First-principles data

## orthorhombic niobium (#66)
r2SCAN meta-GGA results
density of states within about 0.2 eV of the Fermi energy: 1.006 states/eV per atom

## orthorhombic Nb6Mo5Co(001) (#71), slab thickness = 13.5 Å
HSE06 hybrid DFT results
density of states within about 0.2 eV of the Fermi energy: 0.603 states/eV per atom

## tetragonal BaMgIn3(100) (#119), slab thickness = 4.8 Å
DFT (PBEsol) results
density of states within about 0.2 eV of the Fermi energy: 0.499 states/eV per atom

## Y4Ru2Ag, film, in (0001) orientation,, ~8 Å thick, indexed on the ordered crystal's axes
r2SCAN meta-GGA results
density of states within about 0.2 eV of the Fermi energy: 0.530 states/eV per atom

## Mg8ScPt6 (R-3), (0001) surface, 10.8 Å film
rMS-RPBEl results
density of states within about 0.2 eV of the Fermi energy: 0.454 states/eV per atom

## rhombohedral Zr3NO(0001) (#148), slab thickness = 20.8 Å
r2SCAN meta-GGA results
density of states within about 0.2 eV of the Fermi energy: 0.502 states/eV per atom

## tetragonal Fe3Al4(100) (#139), slab thickness = 4.5 Å
DFT (PBEsol) results
density of states within about 0.2 eV of the Fermi energy: 0.891 states/eV per atom
spin polarisation of the electronic states near the Fermi level: -38.61 %
largest atomic spin magnetic moment: 2.568 μ_B

## monoclinic Ta6Nb(100) (#12), slab thickness = 15.4 Å
BEEF-vdW results
density of states within about 0.2 eV of the Fermi energy: 1.294 states/eV per atom

## tetragonal Ti2NbAl5(100) (#139), slab thickness = 9.8 Å
HSE06 hybrid DFT results
density of states within about 0.2 eV of the Fermi energy: 0.434 states/eV per atom

## Ta2Mo3 (R-3m)
OFR2 results
density of states within about 0.2 eV of the Fermi energy: 0.475 states/eV per atom

## hexagonal Hf3Ti3Ge2Si (#189)
optB88-vdW results
density of states within about 0.2 eV of the Fermi energy: 0.547 states/eV per atom

## tetragonal BaZn3Ga(100) (#107), slab thickness = 6.7 Å
r2SCAN+D3(BJ)-ATM+SOC results
remark: doubtful
density of states within about 0.2 eV of the Fermi energy: 0.593 states/eV per atom

## trigonal NbSn2S6 (#162), freestanding sheet, 3 layers thick
r2SCAN+D3(BJ) results
density of states within about 0.2 eV of the Fermi energy: 0.211 states/eV per atom

## Ru2PtNiAl4 (P4mm), (110) surface, 4.3 Å film
HSE06 hybrid DFT results
density of states within about 0.2 eV of the Fermi energy: 0.429 states/eV per atom

## tetragonal Mn2AlSi (#139)
PBEsol+SOC results
density of states within about 0.2 eV of the Fermi energy: 0.556 states/eV per atom
largest atomic spin magnetic moment: 2.125 μ_B
max. abs. orbital moment on a single atom: 0.022 μ_B

## Pd2Au2Bi, film, in (100) orientation,, ~14 Å thick, indexed on the ordered crystal's axes, outermost Au replaced by Ag
WC results
density of states within about 0.2 eV of the Fermi energy: 0.490 states/eV per atom